Calculated properties

[transition-state theory on r²SCAN+rVV10] amorphous SiOCN with 11% H (modelled as Si40O40N18C10H14), reaction Si-O + CH3OH → Si-OCH3 + H-O of one molecule with one Si-O bond, at one 1.63 Å bond picked for a low transition state, with the attacked Si bonded to 4 O, and the leaving O to 2 Si at an angle of 156° to the bond (remark: not checked against measurements; the glass is a bond-switching model; no tunnelling or back reaction): common logarithm of the preexponential factor A in s⁻¹ (T = 900 °C, zero-point contribution included) = 11.4